Calculated properties

Task: estimate the DFT-r2SCAN result for a pair made of O-site C and Si-site C in α-quartz silicon dioxide (P3_221) (net charge 0 e).
Answer: Bader atomic charge at a single O site (distance to defect centre: 4.1 Å) -1.61 e and O Bader charge averaged over 2 atoms located 4.2 Å from the center of the defect -1.61 e

Task: estimate the DD-RSH-CAM result for Er on Sb's site in orthorhombic Sb2Se3 (Pnma) (on the 4c site with 6 Se neighbours at a mean 2.95 Å).
Answer: shortest Er–Se bond length, q = +2 2.85 Å, displacement of Er from the lattice site in charge state +2 0.71 Å, shortest Er–Se bond length, q = 0 2.86 Å, displacement of Er from the lattice site in charge state 0 0.37 Å, shortest Er–Se bond length, q = -2 2.82 Å and displacement of Er from the lattice site in charge state -2 0.35 Å

Q: What does DD-r2SCAN give for Au on Mg's site in MgO (Fm-3m) (in its lowest form at each charge) (remark: the spin is unsure; not checked against measurements)?
A: The (1+/0) CTL above the VBM is 3.52 eV, the d(E_T − E_V)/dp, +1/0 level is 18 meV/GPa and the d[E_C − ε(+1/0)]/dP is 47 meV/GPa.

Q: What does r2SCAN + Boltzmann transport with a constant mean free path give for Zr5Pd9P7 (Amm2) (DFT-r2SCAN optimised structure, a_0 < c_0 < b_0) (remark: this method missed its lab check)?
A: The apparent carrier density 1/(e·abs(⟨R_H⟩)) at 295 K is 0.444 ×10²² cm⁻³ and the 295 K Hall mobility per nm of MFP is 2.58 cm² V⁻¹ s⁻¹.